DFT results

calcium nickel gallium carbide Ca$_{2}$Ni$_{2}$GaC (Immm); DFT-HSE06; theoretical band gap 0.00 eV